Crystal & System & Functional & Remark & BE(Hf 4f7/2) relative to E$_{vac}$ of the surface prior to adsorption (single-line experimental calibration) [eV] \\
\hline
clean monoclinic HfO$_2$($\bar{1}$11) slab & surface Hf atom (bonded to 6 O, and to Cl of the adsorbate; 0.9 Å below the adsorbate-free surface's top heavy atom; one of 3 alike) beside intact adsorbed Si2Cl6, areal coverage of 0.76 per square nanometer & PBEsol ΔSCF on r²SCAN+rVV10 geometries & its lab check passed, but had no case like this; its calibration, in a metal, may not carry over; at best metastable, as a reacted form is lower; less sure for a transition metal in a compound & 21.41 \\